Computed values

Calculations on Pa₃Co₄Ni₂Ga₅ in Immm, no. 71 with PBEsol, harmonic yield a lowest Γ-point optical phonon frequency (PBEsol, negative if imaginary) of -19 cm⁻¹, an ω_max(Γ) (PBEsol, no NAC) of 256 cm⁻¹, a min ωph(q) over cell-doubling q (PBEsol, < 0 if imaginary) of -43 cm⁻¹, a largest imaginary phonon frequency from PBEsol (shown as negative, 0 if none) of -43 cm⁻¹ and a maximum phonon frequency (PBEsol) of 259 cm⁻¹.